{"compound": "amorphous SiO2 functionalized with 4.1 Si-CH3 groups per square nanometer", "system": "(cyclopentadienyl)tris(dimethylamido)hafnium adsorbed, 1.45 nm² supercell", "method": "transition-state theory on r2SCAN+rVV10", "remark": "not checked against measurements; one patch of a glass that a learned potential made; the slab may have a lower form", "k_B T² d ln k_des/dT for molecular desorption at 250 °C [eV]": 0.65, "log10 of the desorption prefactor of the molecularly adsorbed species in s⁻¹ at 250 °C": 18.7, "log10 of the rate constant for non-dissociative desorption in s⁻¹ at 150 °C": 10.9, "log10 of the rate constant for non-dissociative desorption in s⁻¹ at 250 °C": 12.4}
{"compound": "amorphous Si3N4 with 4.3×10¹⁴ cm⁻² NH2 and 4.3×10¹⁴ cm⁻² NH", "system": "tricarbonyl(1,3-cyclohexadiene)ruthenium adsorbed on a full inhibitor layer of butanal (bound by butanal → C4H8O*; 0.9 per nm²), 1.16 nm² supercell", "method": "transition-state theory on r2SCAN+rVV10", "remark": "not checked against measurements; one patch of a glass that a learned potential made; the slab has a lower form; with estimated vibrations", "k_B T² d ln k_des/dT for molecular desorption at 250 °C [eV]": 0.70, "log10 of the desorption prefactor of the molecularly adsorbed species in s⁻¹ at 250 °C": 18.1, "log10 of the rate constant for non-dissociative desorption in s⁻¹ at 150 °C": 9.7, "log10 of the rate constant for non-dissociative desorption in s⁻¹ at 250 °C": 11.3, "log10 of the rate constant for non-dissociative desorption in s⁻¹ at 350 °C": 12.4}
{"compound": "bare (110) face of tungsten", "system": "(cyclopentadienyl)trimethoxohafnium adsorbed on a full inhibitor layer of aniline (bound by aniline → C6H6N* + ½ H2; 2.0 per nm²), 1.48 nm² supercell", "method": "transition-state theory on r2SCAN+rVV10", "remark": "not checked against measurements; with estimated vibrations", "k_B T² d ln k_des/dT for molecular desorption at 250 °C [eV]": 1.01, "log10 of the desorption prefactor of the molecularly adsorbed species in s⁻¹ at 250 °C": 18.3, "log10 of the rate constant for non-dissociative desorption in s⁻¹ at 150 °C": 6.3, "log10 of the rate constant for non-dissociative desorption in s⁻¹ at 250 °C": 8.6, "log10 of the rate constant for non-dissociative desorption in s⁻¹ at 350 °C": 10.1}